Computed values

Formula, Symmetry, Case, Method, Remark, Plasma energy of the conductivity under 0.5 eV by DMFT [eV]
L21 GaFeCo2, -, -, "r2SCAN+DMFT at 600 K with a fixed double counting, paramagnetic, from the conductivity under 0.5 eV", -, 3.37
Ni12LiO13, "C2/m, no. 12", -, "r2SCAN+DMFT at 600 K with no U on the anions, paramagnetic, from the conductivity under 0.5 eV", -, 1.64
Ti2ScN3, "Immm, no. 71", "double counting: fixed, bands: r2scan, kelvin: 600, wavelength: 633", "r2SCAN+DMFT at 600 K with no U on the anions and a fixed double counting, paramagnetic, from the conductivity under 0.5 eV", -, 5.78
TiCrO3, "Cc, no. 9", "double counting: following, bands: r2scan, kelvin: 600, wavelength: 633", "r2SCAN+DMFT at 600 K with no U on the anions, paramagnetic, from the conductivity under 0.5 eV", "as a metal, which may be false", 2.14
Co2CsAs2, "I4/mmm, no. 139", "double counting: fixed, bands: pbesol, kelvin: 600, wavelength: 5000", "PBEsol+DMFT at 600 K with no U on the anions and a fixed double counting, paramagnetic, from the conductivity under 0.5 eV", -, 3.03